Relaxed structures from a DFT study of Ni on Ga's site at the Ga core of the Lomer edge dislocation in GaAs (F-43m)

They can include metastable forms and reference structures, such as a clean host or a free molecule. Learned potentials proposed many of the starting structures, and made any amorphous part.

The defect in the dipole's cell (As280Ga279Ni, charge +1, net moment 2 μB), relaxed in r2SCAN:
560
Lattice="19.9079 -20.1493 -2.0116 19.9108 20.1493 1.9971 0 0 16.0337" pbc="T T T"
Ga 19.951 -18.002 -0.007
As 22.044 -16.561 -0.007
As 18.075 -16.511 -0.007
Ga 24.435 -12.283 -0.011
Ga 20.44 -12.247 -0.009
Ga 16.548 -12.144 -0.006
Ga 12.633 -11.981 -0.005
As 26.51 -10.879 -0.01
As 18.53 -10.75 -0.008
As 22.454 -10.812 -0.01
As 10.616 -10.676 -0.003
As 14.64 -10.681 -0.005
Ga 8.63 -6.683 -0.004
Ga 12.61 -6.691 0
Ga 16.488 -6.549 -0.016
Ga 20.367 -6.476 -0.008
Ga 24.376 -6.465 -0.01
Ga 28.467 -6.373 -0.01
Ga 32.583 -6.374 -0.011
As 10.626 -5.385 0.014
As 6.73 -5.225 0
As 14.485 -5.203 -0.017
As 18.352 -5.035 -0.007
As 22.314 -5.025 -0.009
As 26.354 -4.972 -0.01
As 34.696 -4.973 -0.012
As 30.525 -4.851 -0.011
Ga 9.397 -1.206 0.035
Ga 11.822 -1.204 0.02
Ga 5.549 -0.816 0.004
Ga 15.681 -0.817 -0.001
Ga 1.541 -0.74 0.001
Ga 19.69 -0.74 -0.006
Ga 23.726 -0.697 -0.008
Ga 37.325 -0.697 -0.013
Ga 27.818 -0.62 -0.01
Ga 33.234 -0.619 -0.012
As 19.555 -19.402 1.997
Ga 18.293 -15.095 1.997
Ga 22.257 -15.136 1.997
As 20.327 -13.668 1.997
As 24.346 -13.734 1.995
As 16.478 -13.519 1.998
Ga 18.526 -9.353 1.994
Ga 22.456 -9.367 1.995
Ga 26.499 -9.388 1.994
Ga 30.525 -9.395 1.993
Ga 10.616 -9.335 2
Ga 14.633 -9.339 2
As 8.606 -8.019 2.003
As 12.629 -8.025 2.005
As 16.571 -7.922 1.992
As 20.47 -7.899 1.996
As 24.462 -7.925 1.995
As 28.511 -7.87 1.994
Ga 10.619 -4.032 2.004
Ga 6.838 -3.862 2.004
Ga 14.392 -3.859 2
Ga 18.163 -3.624 1.998
Ga 22.131 -3.594 1.996
Ga 26.221 -3.517 1.994
Ga 34.831 -3.518 1.992
Ga 30.526 -3.358 1.993
As 8.791 -2.519 2.007
As 12.44 -2.515 2
As 5.118 -2.211 2.004
As 16.113 -2.211 1.999
As 20.048 -2.145 1.997
As 24.057 -2.116 1.996
As 36.993 -2.116 1.991
As 28.223 -2.022 1.994
As 32.829 -2.021 1.992
Ga 8.184 1.921 2.008
Ga 13.04 1.923 2.005
Ga 4.054 2.104 2.006
Ga 17.178 2.102 1.999
Ga 21.19 2.146 1.997
Ga 25.129 2.205 1.996
Ga 35.925 2.207 1.991
Ga 28.793 2.681 1.994
Ga 32.26 2.682 1.993
As 10.614 3.116 2.002
As 6.242 3.473 2.003
As 14.988 3.469 2
As 19.096 3.586 1.998
As 23.067 3.636 1.997
As 26.77 3.931 1.995
As 34.283 3.933 1.993
As 30.527 4.278 1.994
Ga 8.6 7.728 2.002
Ga 12.633 7.728 2.001
Ga 16.704 7.862 1.996
Ga 20.7 7.897 1.996
Ga 24.594 8.003 1.995
Ga 28.511 8.168 1.994
As 10.616 9.25 2.001
As 14.63 9.269 1.999
As 18.685 9.332 1.997
As 22.609 9.393 1.996
As 26.502 9.467 1.996
Ga 24.642 13.582 1.995
Ga 16.765 13.682 1.999
Ga 20.772 13.671 1.998
As 18.826 15.123 1.998
As 22.788 15.111 1.997
Ga 19.951 -18.002 4.001
As 22.044 -16.561 4.001
As 18.075 -16.511 4.001
Ga 24.434 -12.283 4.002
Ga 20.438 -12.243 4.002
Ga 16.55 -12.145 4.003
Ga 12.633 -11.979 4.004
As 26.51 -10.878 3.999
As 22.454 -10.811 4.001
As 10.616 -10.675 4.005
As 14.642 -10.683 4.003
As 18.527 -10.745 4.003
Ga 8.632 -6.676 4.005
Ga 12.602 -6.678 4.004
Ga 16.499 -6.562 4.003
Ga 20.37 -6.475 4
Ga 24.378 -6.466 3.999
Ga 28.468 -6.373 3.998
Ga 32.583 -6.374 3.997
As 10.617 -5.367 4.005
As 6.727 -5.225 4.006
As 14.502 -5.222 4.004
As 18.355 -5.036 4.001
As 22.317 -5.025 4
As 26.356 -4.972 3.998
As 34.695 -4.973 3.997
As 30.525 -4.851 3.997
Ga 9.396 -1.233 4.006
Ga 11.829 -1.225 4.005
Ga 5.55 -0.817 4.007
Ga 15.681 -0.818 4.002
Ga 1.539 -0.741 4.008
Ga 19.692 -0.741 4.001
Ga 23.728 -0.698 4
Ga 37.324 -0.697 3.995
Ga 27.819 -0.62 3.999
Ga 33.233 -0.62 3.997
As 7.749 0.533 4.007
As 13.481 0.533 4.003
As 3.676 0.699 4.008
As 17.554 0.698 4.002
As 21.585 0.746 4.001
As 25.622 0.817 4
As 35.43 0.819 3.995
As 29.283 1.344 3.998
As 31.77 1.345 3.997
Ga 10.615 4.646 4.005
Ga 6.404 4.918 4.007
Ga 14.825 4.916 4.003
Ga 18.883 5.009 4.002
Ga 22.849 5.052 4.001
Ga 26.68 5.304 3.999
Ga 34.374 5.306 3.997
Ga 30.527 5.577 3.998
As 8.581 6.222 4.005
As 12.65 6.221 4.004
As 16.792 6.411 4.003
As 20.813 6.476 4.002
As 24.665 6.629 4
As 28.517 6.836 3.999
As 32.537 6.837 3.997
Ga 14.642 10.76 4.004
Ga 18.684 10.778 4.003
Ga 22.61 10.787 4
Ga 26.513 10.812 3.999
As 16.679 12.222 4.003
As 20.669 12.247 4.002
As 24.564 12.216 4
As 12.631 12.278 4.004
Ga 22.978 16.524 4.002
Ga 19.011 16.554 4.002
As 21.094 18.003 4.001
As 19.557 -19.402 6.006
Ga 18.295 -15.096 6.006
Ga 22.261 -15.139 6.006
As 20.33 -13.67 6.006
As 24.352 -13.739 6.007
As 16.479 -13.52 6.008
Ga 18.526 -9.353 6.01
Ga 22.455 -9.365 6.005
Ga 26.5 -9.388 6.003
Ga 30.525 -9.394 6.001
Ga 10.616 -9.334 6.01
Ga 14.633 -9.338 6.006
As 8.607 -8.019 6.009
As 12.629 -8.024 6.004
As 16.571 -7.921 6.014
As 20.47 -7.898 6.006
As 24.462 -7.925 6.004
As 28.511 -7.87 6.002
Ga 10.619 -4.032 6.005
Ga 6.838 -3.862 6.008
Ga 14.392 -3.859 6.007
Ga 18.164 -3.624 6.005
Ga 22.131 -3.594 6.004
Ga 26.221 -3.517 6.003
Ga 34.831 -3.518 6.001
Ga 30.526 -3.358 6.002
As 8.791 -2.519 6.004
As 12.441 -2.515 6.01
As 5.118 -2.211 6.011
As 16.113 -2.211 6.005
As 20.048 -2.145 6.006
As 24.058 -2.116 6.004
As 36.993 -2.116 5.999
As 28.223 -2.022 6.003
As 32.829 -2.022 6.001
Ga 8.184 1.921 6.005
Ga 13.04 1.923 6.002
Ga 4.054 2.104 6.011
Ga 17.178 2.102 6.005
Ga 21.19 2.146 6.005
Ga 25.129 2.205 6.005
Ga 35.925 2.207 5.999
Ga 28.794 2.681 6.003
Ga 32.26 2.682 6.001
As 10.614 3.116 6.008
As 6.242 3.473 6.01
As 14.988 3.469 6.007
As 19.096 3.585 6.006
As 23.067 3.636 6.005
As 26.77 3.931 6.003
As 34.283 3.933 6.001
As 30.527 4.278 6.002
Ga 8.6 7.729 6.009
Ga 12.633 7.728 6.007
Ga 16.705 7.862 6.01
Ga 20.701 7.898 6.007
Ga 24.595 8.005 6.004
Ga 28.511 8.168 6.003
As 10.616 9.25 6.009
As 14.631 9.269 6.008
As 18.686 9.333 6.009
As 22.61 9.395 6.005
As 26.503 9.469 6.004
Ga 24.641 13.584 6.004
Ga 16.764 13.682 6.008
Ga 20.771 13.671 6.006
As 18.824 15.123 6.006
As 22.785 15.111 6.005
Ga 19.959 -18.002 8.01
As 22.055 -16.565 8.011
As 18.08 -16.512 8.011
Ga 24.435 -12.282 8.008
Ga 20.44 -12.246 8.01
Ga 16.548 -12.144 8.012
Ga 12.633 -11.981 8.012
As 26.511 -10.879 8.007
As 22.454 -10.811 8.009
As 10.616 -10.676 8.013
As 14.64 -10.681 8.011
As 18.53 -10.75 8.012
Ga 8.63 -6.683 8.015
Ga 12.611 -6.691 8.008
Ga 16.489 -6.55 8.022
Ga 20.367 -6.475 8.01
Ga 24.376 -6.465 8.008
Ga 28.468 -6.373 8.007
Ga 32.583 -6.374 8.006
As 10.626 -5.384 7.996
As 6.731 -5.224 8.013
As 14.486 -5.204 8.024
As 18.352 -5.034 8.01
As 22.315 -5.024 8.009
As 26.354 -4.972 8.007
As 34.696 -4.973 8.005
As 30.525 -4.851 8.006
Ga 9.398 -1.205 7.976
Ga 11.823 -1.205 7.99
Ga 5.55 -0.815 8.01
Ga 15.682 -0.818 8.006
Ga 1.541 -0.74 8.015
Ga 19.69 -0.74 8.009
Ga 23.726 -0.697 8.008
Ga 37.325 -0.697 8.003
Ga 27.819 -0.62 8.007
Ga 33.234 -0.619 8.005
As 7.744 0.543 8.014
As 13.486 0.537 8.009
As 3.678 0.701 8.016
As 17.553 0.7 8.009
As 21.583 0.746 8.009
As 25.621 0.817 8.009
As 35.432 0.819 8.003
As 29.283 1.343 8.007
As 31.771 1.345 8.005
Ga 10.618 4.654 8.004
Ga 6.412 4.91 8.018
Ga 14.819 4.904 8.016
Ga 18.88 5.007 8.011
Ga 22.848 5.051 8.009
Ga 26.679 5.303 8.007
Ga 34.375 5.305 8.005
Ga 30.527 5.577 8.006
As 8.582 6.223 8.012
As 12.651 6.222 8.011
As 16.787 6.404 8.016
As 20.811 6.475 8.011
As 24.664 6.628 8.008
As 28.516 6.835 8.007
As 32.537 6.836 8.005
Ga 14.641 10.76 8.013
Ga 18.685 10.78 8.012
Ga 22.61 10.788 8.01
Ga 26.513 10.813 8.008
As 16.679 12.222 8.012
As 20.67 12.248 8.01
As 24.565 12.217 8.009
As 12.631 12.279 8.013
Ga 22.978 16.524 8.009
Ga 19.011 16.554 8.011
As 21.094 18.003 8.01
As 19.576 -19.404 10.014
Ga 18.296 -15.096 10.014
Ga 22.262 -15.138 10.013
As 20.331 -13.671 10.013
As 24.352 -13.737 10.012
As 16.479 -13.52 10.015
Ga 18.528 -9.355 10.016
Ga 22.455 -9.365 10.013
Ga 26.5 -9.388 10.011
Ga 30.525 -9.394 10.01
Ga 10.617 -9.338 10.018
Ga 14.631 -9.339 10.016
As 8.604 -8.025 10.016
As 12.627 -8.023 10.016
As 16.572 -7.926 10.019
As 20.469 -7.898 10.014
As 24.462 -7.925 10.012
As 28.51 -7.87 10.011
Ga 10.624 -4.081 10.011
Ga 6.82 -3.87 10.023
Ga 14.359 -3.825 10.027
Ga 18.152 -3.626 10.013
Ga 22.124 -3.594 10.013
Ga 26.218 -3.517 10.011
Ga 34.832 -3.518 10.01
Ga 30.525 -3.358 10.01
As 8.813 -2.551 9.955
As 12.375 -2.466 10.047
As 5.123 -2.204 10.02
As 16.101 -2.202 10.016
As 20.037 -2.144 10.014
As 24.052 -2.115 10.013
As 36.997 -2.115 10.008
As 28.221 -2.022 10.011
As 32.83 -2.021 10.01
Ga 8.229 1.922 10.011
Ga 13.019 1.894 10.021
Ga 4.072 2.104 10.018
Ga 17.168 2.099 10.014
Ga 21.186 2.146 10.013
Ga 25.127 2.205 10.013
Ga 35.928 2.207 10.007
Ga 28.794 2.681 10.011
Ga 32.261 2.682 10.009
As 10.622 3.131 10.009
As 6.265 3.46 10.026
As 14.971 3.451 10.026
As 19.089 3.582 10.015
As 23.064 3.636 10.014
As 26.769 3.93 10.011
As 34.285 3.932 10.009
As 30.527 4.278 10.01
Ga 8.602 7.729 10.017
Ga 12.632 7.727 10.017
Ga 16.705 7.863 10.016
Ga 20.7 7.898 10.014
Ga 24.594 8.004 10.012
Ga 28.511 8.168 10.011
As 10.617 9.251 10.017
As 14.63 9.269 10.016
As 18.685 9.333 10.016
As 22.609 9.394 10.013
As 26.502 9.467 10.011
Ga 24.643 13.584 10.014
Ga 16.765 13.682 10.016
Ga 20.772 13.672 10.015
As 18.826 15.124 10.015
As 22.788 15.112 10.013
Ga 19.959 -18.002 12.019
As 22.055 -16.565 12.015
As 18.079 -16.512 12.017
Ga 24.435 -12.282 12.016
Ga 20.441 -12.247 12.017
Ga 16.548 -12.145 12.019
Ga 12.633 -11.982 12.021
As 26.511 -10.879 12.015
As 18.53 -10.751 12.019
As 22.455 -10.812 12.016
As 10.615 -10.678 12.021
As 14.64 -10.683 12.02
Ga 8.622 -6.694 12.022
Ga 12.608 -6.686 12.021
Ga 16.489 -6.552 12.02
Ga 20.366 -6.475 12.017
Ga 24.375 -6.465 12.016
Ga 28.467 -6.373 12.015
Ga 32.582 -6.374 12.014
As 10.612 -5.389 12.021
As 6.726 -5.23 12.023
As 14.488 -5.202 12.02
As 18.35 -5.033 12.018
As 22.313 -5.024 12.017
As 26.353 -4.972 12.015
As 34.695 -4.973 12.013
As 30.525 -4.851 12.014
Ga 9.377 -1.426 12.024
Ni 11.978 -1.372 12.022
Ga 5.604 -0.83 12.024
Ga 15.644 -0.821 12.019
Ga 1.566 -0.742 12.025
Ga 19.676 -0.741 12.018
Ga 23.72 -0.697 12.017
Ga 37.335 -0.697 12.012
Ga 27.817 -0.62 12.015
Ga 33.237 -0.619 12.013
As 7.891 0.512 12.024
As 13.373 0.452 12.02
As 3.726 0.698 12.024
As 17.527 0.695 12.019
As 21.573 0.745 12.017
As 25.617 0.817 12.017
As 35.439 0.818 12.011
As 29.284 1.343 12.015
As 31.772 1.345 12.014
Ga 10.616 4.652 12.022
Ga 6.411 4.915 12.023
Ga 14.822 4.909 12.02
Ga 18.88 5.007 12.019
Ga 22.848 5.051 12.018
Ga 26.679 5.303 12.015
Ga 34.375 5.305 12.013
Ga 30.527 5.576 12.014
As 8.583 6.224 12.022
As 12.651 6.221 12.021
As 16.789 6.407 12.02
As 20.81 6.474 12.018
As 24.664 6.628 12.016
As 28.516 6.835 12.015
As 32.537 6.835 12.013
Ga 14.641 10.759 12.021
Ga 18.684 10.779 12.02
Ga 22.608 10.786 12.017
Ga 26.51 10.809 12.015
As 16.678 12.221 12.02
As 20.669 12.247 12.018
As 24.563 12.214 12.016
As 12.631 12.278 12.021
Ga 22.98 16.521 12.019
Ga 19.015 16.554 12.02
As 21.1 18.006 12.019
As 19.557 -19.402 14.022
Ga 18.295 -15.097 14.022
Ga 22.262 -15.14 14.02
As 20.331 -13.672 14.021
As 24.352 -13.74 14.017
As 16.479 -13.521 14.023
Ga 18.528 -9.355 14.021
Ga 22.455 -9.365 14.02
Ga 26.5 -9.388 14.02
Ga 30.525 -9.395 14.019
Ga 10.617 -9.338 14.025
Ga 14.631 -9.339 14.023
As 8.604 -8.025 14.029
As 12.627 -8.024 14.025
As 16.572 -7.926 14.02
As 20.469 -7.898 14.021
As 24.462 -7.925 14.02
As 28.51 -7.87 14.019
Ga 10.621 -4.082 14.032
Ga 6.818 -3.871 14.023
Ga 14.358 -3.825 14.013
Ga 18.152 -3.626 14.024
Ga 22.124 -3.594 14.021
Ga 26.217 -3.517 14.02
Ga 34.832 -3.518 14.017
Ga 30.525 -3.358 14.018
As 12.372 -2.467 13.996
As 5.122 -2.204 14.028
As 16.1 -2.202 14.023
As 20.036 -2.145 14.022
As 24.052 -2.115 14.021
As 36.997 -2.115 14.016
As 28.221 -2.022 14.019
As 32.83 -2.021 14.017
Ga 8.229 1.922 14.036
Ga 13.019 1.894 14.019
Ga 4.072 2.104 14.031
Ga 17.167 2.099 14.022
Ga 21.186 2.146 14.022
Ga 25.127 2.205 14.021
Ga 35.928 2.207 14.016
Ga 28.794 2.681 14.019
Ga 32.261 2.682 14.018
As 10.622 3.131 14.034
As 6.264 3.46 14.021
As 14.971 3.451 14.014
As 19.089 3.581 14.021
As 23.064 3.635 14.021
As 26.769 3.93 14.019
As 34.285 3.932 14.017
As 30.527 4.278 14.019
Ga 8.602 7.728 14.028
Ga 12.632 7.727 14.026
Ga 16.705 7.863 14.023
Ga 20.699 7.897 14.022
Ga 24.594 8.003 14.02
Ga 28.51 8.166 14.019
As 10.617 9.251 14.026
As 14.63 9.269 14.025
As 18.685 9.333 14.023
As 22.608 9.393 14.021
As 26.502 9.466 14.02
Ga 24.636 13.579 14.021
Ga 16.764 13.681 14.024
Ga 20.769 13.669 14.023
As 18.825 15.123 14.023
As 22.785 15.11 14.022
As 8.811 -2.553 14.091
As 7.743 0.543 16.033
As 13.485 0.537 16.031
As 3.678 0.701 16.034
As 17.552 0.7 16.028
As 21.583 0.746 16.026
As 25.621 0.817 16.025
As 35.432 0.819 16.02
As 29.283 1.344 16.023
As 31.771 1.345 16.022
Ga 10.618 4.654 16.039
Ga 6.412 4.909 16.029
Ga 14.819 4.903 16.024
Ga 18.88 5.006 16.026
Ga 22.848 5.051 16.026
Ga 26.679 5.303 16.024
Ga 34.375 5.304 16.021
Ga 30.527 5.576 16.023
As 8.582 6.223 16.032
As 12.651 6.222 16.031
As 16.787 6.404 16.024
As 20.81 6.474 16.026
As 24.664 6.628 16.024
As 28.516 6.835 16.024
As 32.537 6.835 16.022
Ga 14.641 10.759 16.029
Ga 18.684 10.779 16.028
Ga 22.608 10.786 16.025
Ga 26.51 10.809 16.025
As 16.678 12.221 16.028
As 20.669 12.247 16.027
As 24.563 12.214 16.025
As 12.631 12.278 16.03
Ga 22.979 16.521 16.026
Ga 19.014 16.554 16.027
As 21.1 18.006 16.026
